DFT results

Crystal	Symmetry	Theory	N(EF) including spin-orbit coupling [per eV per atom]
orthorhombic MnLi5I8	Cmmm	r²SCAN+U+rVV10	0.38
Sc2AgAu2Zn3	P-4m2	DFT (r2SCAN)	0.48